Simulation summary

Crystal	Case	Theory	Remark	Formation energy relative to 0.25 perovskite SrTiO3 + 0.75 perovskite YAlO3 [meV per formula unit]
perovskite SrTiO3 with 6 Y for Sr and 6 Al for Ti in 8 formula units	one quasi-random cell, stress-free	r2SCAN+rVV10	not checked against measurements	167.7